DFT (r2SCAN) predicts that the zinc beryllium oxide ZnBe31O32 (I-4m2) has a ΔE_f of -2.91 eV/atom.
DFT-PBEsol gives Hg3In6P5S4 (I-4m2) a ΔE_f of -0.21 eV/atom.
r2SCAN+rVV10 predicts that the lanthanum bismuth telluride La3Bi2Te3 (P4/nmm) has a ΔE_f of -1.55 eV/atom.
DFT (r2SCAN) predicts that the Sc-Zr-Pt compound Sc2Zr3Pt3 (P63/mcm) has a ΔE_f of -0.97 eV/atom.
hybrid DFT (HSE06) gives Th4TiGe4MoN14 (P-4) a ΔE_f of -0.93 eV/atom.
r2SCAN+rVV10 predicts that Sc3GeSe2 (Immm) has a ΔE_f of -1.63 eV/atom.
DFT (r2SCAN) gives Al3V8(BO3)11 (R32) a ΔE_f of -2.70 eV/atom.
DFT (r2SCAN) predicts that La5Rh3 (Pnma) has a ΔE_f of -0.63 eV/atom.
DFT (r2SCAN) predicts that the strontium zinc oxide SrZn2O3 (Imm2) has a ΔE_f of -2.06 eV/atom.
DFT (r2SCAN) gives the Ta-Be compound TaBe3 (R-3m) a ΔE_f of -0.26 eV/atom.
r2SCAN+rVV10 predicts that the sodium yttrium oxide Na2YO2 (P-3m1) has a ΔE_f of -2.41 eV/atom.
DFT (r2SCAN) gives LiMgAlF6 (P321) a ΔE_f of -3.73 eV/atom.
r2SCAN+rVV10 predicts that the radium barium palladium telluride Ra7BaPd2Te2 (P3m1) has a ΔE_f of -0.81 eV/atom.
r2SCAN+U gives the titanium vanadium oxide TiVO3 (R-3) a ΔE_f of -2.90 eV/atom.
DFT (r2SCAN) predicts that the Ti-Re-Al compound Ti2Re3Al2 (I4/mmm) has a ΔE_f of -0.36 eV/atom.
r2SCAN+rVV10 gives K2Nd3Te2Se2S (R3m) a ΔE_f of -1.92 eV/atom.
DFT (r2SCAN) predicts that Sr4In3Ga4Al3Ge13 (P-43n) has a ΔE_f of -0.30 eV/atom.
DFT (r2SCAN) gives Ba2Ge3O8 (P-3) a ΔE_f of -2.25 eV/atom.
DFT (r2SCAN) predicts that Ru3OsGa4Al4 (C2) has a ΔE_f of -0.58 eV/atom.
DFT (r2SCAN) gives the lithium beryllium antimonide LiBeSb (F-43m) a ΔE_f of -0.34 eV/atom.
r2SCAN+rVV10 predicts that Sc4O2S3 (P63/mmc) has a ΔE_f of -2.82 eV/atom.
rev-vdW-DF2 gives MoP2S2 (P3m1) a ΔE_f of -0.55 eV/atom.
r2SCAN+rVV10 gives CdGe2I6 (R-3) a ΔE_f of -0.44 eV/atom.
DFT (r2SCAN) gives BaB2C16 (C2/m) a ΔE_f of -0.09 eV/atom.
DFT (r2SCAN) gives NiAs-type nickel antimonide a ΔE_f of -0.26 eV/atom. When it is measured, the formation enthalpy is -20 kcal/mol (298 K).
hybrid DFT (HSE06) predicts that the yttrium gold telluride YAuTe2 (P3m1) has a ΔE_f of -1.01 eV/atom.
DFT (r2SCAN) predicts that FePdSb2Te2 (P21) has a ΔE_f of -0.18 eV/atom.
r2SCAN+U predicts that the copper nickel titanium oxide Cu2NiTiO4 (C2/c) has a ΔE_f of -1.76 eV/atom.
DFT (r2SCAN) predicts that YGeTe3 (R-3) has a ΔE_f of -0.89 eV/atom.
DFT (r2SCAN) predicts that ZnAlAsSe (P3m1) has a ΔE_f of -0.73 eV/atom.
r2SCAN+rVV10 gives CAsOF7 (P1) a ΔE_f of -2.04 eV/atom.
DFT (r2SCAN) predicts that the hafnium zirconium nitride HfZr2N4 (R-3m) has a ΔE_f of -1.76 eV/atom.